Simulation summary

rhombohedral Nb₂Mn₃Pt in No. 166, palladium incorporated on the platinum sublattice (Pd_Pt), substitution level 1/4
functional: DFT-PBEsol
density of electronic states g(E) within roughly 0.4 eV on either side of the Fermi level: 1.094 states/eV per atom

orthorhombic SnS in No. 36, freestanding sheet, number of layers: 2
functional: DFT (LDA)
E_vac − E_VBM: 4.9 eV
expt.: SnS (Pnma): ionisation energy 4.71 eV (single crystal, 300 K, XPS)

rhombohedral PdNi₂Sn₄ in No. 166, (101̄1) facet, slab thickness = 10.6 Å
functional: GAM
remark: doubtful: it includes the strain energy of another functional's geometry
surface energy σ: 0.6 J/m²

tetragonal CoPt₂Ni in No. 139, (100) facet, slab thickness = 7.5 Å
functional: EAM (force field)
surface energy σ: 2.5 J/m²

rhombohedral BaTa₂As₂O₁₁ in No. 166, niobium incorporated on the tantalum sublattice (Nb_Ta), with 12.5% niobium
functional: DFT-r2SCAN
calculated width of the largest electronic gap close to EF: 3.174 eV
calculated energy gap between occupied and unoccupied states: 3.174 eV

orthorhombic ordered Sr₁.₅Ca₀.₅Au₃Ag in No. 22
functional: DFT-PBEsol
remark: doubtful: the cell and its end members may not have kept one structure
alloy formation enthalpy from the Fmmm parent compounds Sr₂Au₃Ag and Ca₂Au₃Ag: 5.043 meV/atom

V3Rh7, (100) film, about 13 Å thick ({110} on the underlying cubic axes), with Au for the outermost Rh
functional: DFT-HSE06
calculated bandgap energy: 0.0 eV

tetragonal PdZrSb₂ in No. 129, (100) facet, slab thickness = 6.3 Å
functional: DFT-PBEsol
remark: doubtful
density of electronic states g(E) within roughly 0.2 eV on either side of the Fermi level: 0.547 states/eV per atom

trigonal Ca₆RhPt in No. 163
functional: DFT-r2SCAN
lattice parameter along the a axis: 6.846 Å
c: 13.36 Å

cubic Ni₆In₂N in No. 225, neutral vacant indium site (Va_In), 36-atom supercell
functional: DFT-HSE06
remark: doubtful: the average over energy may be far from the value at the Fermi level itself, and can even change the other way
density of electronic states g(E) within roughly 0.4 eV on either side of the Fermi level: 0.383 states/eV per atom

trigonal CaMg₂PBi in No. 156
functional: DFT-r2SCAN
lattice parameter along the a axis: 4.490 Å
c: 7.340 Å

Au6In3Sb2 in P21/c, (001) surface, 9.8 Å film
functional: PET-OMat-S (machine-learned potential)
remark: doubtful: the cells may differ in a second way, such as a distortion that only some of them made, so their differences needn't come from the stated change
surface energy σ: 0.3 J/m²

orthorhombic AuAl in No. 62, (010) facet, slab thickness = 5.3 Å
functional: MGGAC
work function Φ: 4.3 eV

rhombohedral Y₃Se₂ in No. 167
functional: DFT-PBEsol
atomic volume: 26 Å³/atom

orthorhombic CaLa₂Ni₂ in No. 65, (100) facet, slab thickness = 6.2 Å
functional: PET-OMat-S (machine-learned potential)
surface energy σ: 0.7 J/m²

trigonal Co₂NiCu₃ in No. 156, (112̄0) facet, slab thickness = 4.9 Å
functional: vdW-DF-cx
net magnetic moment μ: 0.7 μ_B/atom

tetragonal La₂Ir₄RhGe₃ in No. 115, neutral vacant lanthanum site (Va_La), 30-atom supercell
functional: HSE12s
density of electronic states g(E) within roughly 0.4 eV on either side of the Fermi level: 0.427 states/eV per atom

rhombohedral Ca₄AgAu₂Bi in No. 166
functional: DFT (LDA)
remark: doubtful: it includes the strain energy of another functional's geometry
formation enthalpy: -0.7 eV per atom

chalcopyrite ZnGeSb₂
functional: DFT-PBEsol
calculated energy gap between occupied and unoccupied states: 0.000 eV

monoclinic Pt₂Cu₃ in No. 12, neutral vacant platinum site (Va_Pt), 30-atom supercell, Pt-rich conditions
functional: MACE-MPA-0 (machine-learned potential)
formation enthalpy: 1.2 eV

Sc6In2N in Fm-3m, (111) surface, 5.1 Å film
functional: r2SCAN+SOC
work function Φ: 4.0 eV

In2Al3P2As3 in C2
functional: DFT-HSE06
minimum interatomic distance: 2.390 Å

LaPdSi in P63/mmc, Sn substituting for Si, 1 in 8
functional: DFT-r2SCAN
lattice parameter along the a axis: 4.280 Å
c: 8.717 Å
average of the 3 shortest interatomic distances from the doping site: 2.659 Å
per-atom volume change ΔV/V0: 2.151 %

CaV2O5 in P21/m, P substituting for O (next to 3 V), 1 in 20
functional: DFT-PBEsol
remark: doubtful: it relaxed to a cell whose proportions differ from the given one's by over 8%
net spin magnetisation per cell: 1 μB
highest spin moment of any atom: 0.669 μB